Calculated properties

At the PBEsol level, Ta₄RhNi (I422) (in the unit cell of Ta₄RhSn) shows a near-Fermi-level density of states (DOS, window half-width ≈ 0.2 eV) of 0.985 states/eV per atom, a GH of 53.86 GPa, a VRH-averaged elastic modulus E of 143.6 GPa, an elastic stiffness constant C11 of 225.6 GPa, an elastic stiffness constant C12 of 138.1 GPa and an elastic stiffness constant C13 of 74.91 GPa.

According to HSE03+SOC, TiRh2Al5 (Cm) (+1.6% uniaxial strain along [001], other dimensions held) has a calculated VBM–CBM gap of 0.00 eV.

At the r2SCAN level, WAu4 (I4/m) (-2% uniaxial strain along [100]) shows a unit cell dimension c of 4.211 Å, a mass density of 18.96 g/cm3, an average nearest-neighbor distance of 2.809 Å, a shortest center-to-vertex distance in the W coordination polyhedron of 2.814 Å, a longest W–neighbour distance in the first coordination sphere of 2.916 Å and a mean strain normal to the load axis of 0.955 %.

At the rev-vdW-DF2 level, γ-InSe (R3m) (-1.2% biaxial strain in the (10-10) plane) shows an average volume per atom of 29.3 Å³ per atom.